CaNb₂IrPt (space group Fmm2, #42) by BEEF-vdW (remark: doubtful: the cell and its end members may not have kept one structure) => enthalpy of mixing ΔH_mix from the I4/mmm end members CaNb₂Ir₂ and CaNb₂Pt₂ 18.63 meV per atom